Simulation summary

Crystal, Space group, System, Theory, Result
antifluorite Na2S, Fm-3m, "ion: Na, by: vacancy, directions: 1", a learned potential (on structures that it relaxed and DFT didn't), Na vacancy migration barrier from a machine-learned potential 0.31 eV
orthorhombic InNa₅O₄, "Pmmn, No. 59", "ion: Na, by: vacancy, directions: 1", a learned potential (on structures that it relaxed and DFT didn't), Na vacancy migration barrier from a machine-learned potential 0.21 eV
Na2ZnSiO4, Pc, "ion: Na, by: vacancy, directions: 1", a learned potential (on structures that it relaxed and DFT didn't), Na vacancy migration barrier from a machine-learned potential 0.34 eV
cubic RhNaO₂, "Fd3̄m, No. 227", "ion: Na, by: vacancy", the learned potential PET-MAD (on structures that it relaxed and DFT didn't), Na vacancy migration barrier from a machine-learned potential 1.07 eV; Na vacancy migration barrier for 3D diffusion (machine-learning potential) 1.07 eV